DFT results

crystal & space group & method & result \\
\hline
Ag$_5$Au$_4$Al & P-1, no. 2 & DFT (r2SCAN) & (ρλ)_max (worst transport axis) 12.7 ×10⁻¹⁶ Ω m² \\
HfPdAg & P4/nmm, no. 129 & DFT (r2SCAN) & (ρλ)_max (worst transport axis) 28.8 ×10⁻¹⁶ Ω m² \\
La$_5$Sn$_2$N$_2$ & P4/mmm, no. 123 & r2SCAN+rVV10 & (ρλ)_max (worst transport axis) 85.3 ×10⁻¹⁶ Ω m² \\
Sr2IrPt3Sb4 & P-4m2 & DFT (r2SCAN) & (ρλ)_max (worst transport axis) 57.0 ×10⁻¹⁶ Ω m² \\
YScNi$_2$Zn & Imm2, no. 44 & DFT (r2SCAN) & (ρλ)_max (worst transport axis) 25.8 ×10⁻¹⁶ Ω m² \\
La6GaAl & I4/mmm & DFT (r2SCAN) & (ρλ)_max (worst transport axis) 60.4 ×10⁻¹⁶ Ω m² \\
CrRh$_4$CuIn$_2$ & P4/mmm, no. 123 & DFT (r2SCAN) & (ρλ)_max (worst transport axis) 22.7 ×10⁻¹⁶ Ω m² \\
CaCu$_5$P$_2$ & Immm, no. 71 & DFT (r2SCAN) & (ρλ)_max (worst transport axis) 15.9 ×10⁻¹⁶ Ω m² \\
TiPd$_6$Hg & P4/mmm, no. 123 & DFT (r2SCAN) & (ρλ)_max (worst transport axis) 20.3 ×10⁻¹⁶ Ω m² \\
ZrRh$_3$Al$_2$ & P4/mmm, no. 123 & DFT (r2SCAN) & (ρλ)_max (worst transport axis) 13.3 ×10⁻¹⁶ Ω m² \\
Ba2Ca3Pt4 & P21/c & DFT (r2SCAN) & (ρλ)_max (worst transport axis) 53.6 ×10⁻¹⁶ Ω m² \\
FePd5Pt6 & Immm & DFT (r2SCAN) & (ρλ)_max (worst transport axis) 10.1 ×10⁻¹⁶ Ω m²; spin polarisation of the current 36 % \\
YbCo$_2$Si$_2$ & I4/mmm, no. 139 & DFT (r2SCAN) & (ρλ)_max (worst transport axis) 18.2 ×10⁻¹⁶ Ω m²; spin polarisation of the current 44 % \\
Sr$_4$Cu$_3$Ga & Pmm2, no. 25 & DFT (r2SCAN) & (ρλ)_max (worst transport axis) 53.3 ×10⁻¹⁶ Ω m² \\
Sc$_5$TiCu$_6$ & Immm, no. 71 & DFT (r2SCAN) & (ρλ)_max (worst transport axis) 19.6 ×10⁻¹⁶ Ω m² \\
ErIr2Si2 & I4/mmm & DFT (r2SCAN) & (ρλ)_max (worst transport axis) 20.5 ×10⁻¹⁶ Ω m² \\